Calculated properties

Hf2TiPd4As4 (P1, no. 1), neutral hafnium-on-arsenic antisite defect (HfAs) (next to 2 Hf, 4 Pd and 2 Ti), vs. pure elements, 33 atoms/cell
functional: SCAN+rVV10
remark: doubtful: it includes the strain energy of another functional's geometry
defect formation energy: 0.83 eV

MgIr2In (Fm-3m)
functional: OFR2
density of electronic states g(E) within roughly 0.4 eV on either side of the Fermi level: 0.355 states/eV per atom

YSc2In3N6 (Pmm2, no. 25), substitutional germanium impurity at the indium site (GeIn) (site 1 of 3), 1/6 substitution
functional: MACE-MPA-0 (machine-learned potential)
substitution energy E_sub: 0.66 eV

YNi4GaAl2 (11-20) (R-3m, no. 166), 6.0 Å slab
functional: HISS
calculated band gap: 0.00 eV

Ga3Al3N5P (Cm, no. 8), neutral aluminum self-interstitial (Al_i), simulation box of 36 atoms
functional: DFT (r2SCAN)
largest displacement of a host atom: 1.554 Å

Ti3Se (010) (Cmcm, no. 63), 9.4 Å slab
functional: DFT (r2SCAN)
E_vac − EF: 3.87 eV

Ti4Ru5Sn (110) (P4/mmm, no. 123), 8.7 Å slab
functional: DFT (r2SCAN)
E_vac − EF: 4.52 eV

PtSSe (C2/m, no. 12), atomically thin sheet, 3L
functional: rVV10
conduction band minimum below the vacuum level: 4.99 eV

ordered CdS0.2Te0.8 (010) (Cm, no. 8), 4.5 Å slab
functional: DFT (r2SCAN)
conduction band minimum below the vacuum level: 3.32 eV

SrCuMnTe3 (001) (P2_1/m, no. 11), 9.0 Å slab
functional: DFT (PBEsol)
γ_surf: 0.27 J/m2

Cd2Zn2S3Se (P2), neutral Zn vacancy (next to 4 S), 32-atom cell
functional: DFT (r2SCAN)
average nearest-neighbor outward relaxation at the defect site: 0.016 Å
largest displacement of a host atom: 0.142 Å

ZrTiV2N4 (R-3m), P substituting for N (next to 3 Ti and 3 Zr), 12.5% P
functional: DFT (PBEsol)
density of electronic states g(E) within roughly 0.4 eV on either side of the Fermi level: 0.643 states/eV per atom

W2RuCuAl4 (Pmm2, no. 25), neutral copper-on-aluminum antisite defect (CuAl) (next to 8 Al and 4 W), vs. pure elements, 32 atoms/cell
functional: DFT (r2SCAN)
defect formation energy: 1.28 eV

TiIrSi (Pnma, no. 62), neutral titanium-on-iridium antisite defect (TiIr), vs. pure elements, 24 atoms/cell
functional: DFT (LDA)
remark: doubtful: it includes the strain energy of another functional's geometry
defect formation energy: 1.40 eV

ordered Ba0.2Sr0.8O (010) (C2/m, no. 12), 7.3 Å slab
functional: r2SCAN+D4
conduction band minimum below the vacuum level: 0.91 eV

WSnS4 (Pmmn, no. 59), atomically thin sheet, 2L
functional: rVV10
energy of cleavage: 0.46 J/m2

Nb5MoC3N3 (P3m1, no. 156), neutral carbon-on-nitrogen antisite defect (CN) (site 1 of 3), vs. pure elements, 48 atoms/cell
functional: GAM
remark: doubtful: it includes the strain energy of another functional's geometry
defect formation energy: 1.32 eV

Sc6CN2, (100) slab, approximately 14 Å thick, indexed in the ordered unit cell, with Al on the outermost Sc sites
functional: hybrid DFT (HSE06)
E_vac − EF: 4.10 eV

Nb4ZnSi (P4/mcc)
functional: hybrid DFT (HSE06)
density of electronic states g(E) within roughly 0.4 eV on either side of the Fermi level: 0.535 states/eV per atom

Pt2ZnGa2 (P4/mbm, no. 127)
functional: PET-OMat-S (machine-learned potential)
frequency of the lowest Γ-point optical mode (negative values denote imaginary frequencies): 54.12 cm⁻¹

BeCdSe2 (110) (I-42d, no. 122), 8.0 Å slab
functional: DFT (PBEsol)
γ_surf: 0.44 J/m2

Ba3Pd3Cu (C2/m, no. 12)
functional: rMS-RPBEl
remark: doubtful: it includes the strain energy of another functional's geometry
formation energy from the elements: -0.38 eV atom⁻¹

CoPdPt3Ni4 (Fmm2, no. 42)
functional: hybrid DFT (HSE06)
calculated band gap: 0.00 eV

Lu5Sc3C6 (P1, no. 1)
functional: DFT (r2SCAN)
remark: doubtful
conduction-band effective mass: 0.22 mₑ

Ta3Mo8 (C2/m)
functional: SG4
density of electronic states g(E) within roughly 0.4 eV on either side of the Fermi level: 0.497 states/eV per atom

In2Cu2Hf2Se5S (Pm)
functional: DFT (r2SCAN)
remark: doubtful
conduction-band effective mass: 0.78 mₑ

KAl2NbO6 (001) (C2/c, no. 15), 8.5 Å slab
functional: DFT (PBEsol)
calculated band gap: 2.78 eV

ScMo2Al3In (Fmm2, no. 42)
functional: PBEsol+DMFT
calculated band gap: 0.00 eV

Ba2TiRuO6 (Cmmm), La substituting for Ba, 1 in 6
functional: DFT (PBEsol)
density of electronic states g(E) within roughly 0.4 eV on either side of the Fermi level: 0.324 states/eV per atom
net spin magnetic moment per cell: 0.099 μ_B
largest atomic spin magnetic moment: 0.617 μ_B

ordered Hf0.375Ti0.625N (R-3m, no. 166), substitutional zirconium impurity at the hafnium site (ZrHf) (site 1 of 2), 11.1% Zr doping
functional: DFT (r2SCAN)
density of electronic states g(E) within roughly 0.4 eV on either side of the Fermi level: 0.377 states/eV per atom

BaSrPdAg (110) (F-43m, no. 216), 13.5 Å slab
functional: MS1
E_vac − EF: 2.09 eV

Mg2Pd4AuBi (11-20) (R-3m, no. 166), 9.1 Å slab
functional: HSE12s
remark: doubtful: it includes the strain energy of another functional's geometry
γ_surf: 0.89 J/m2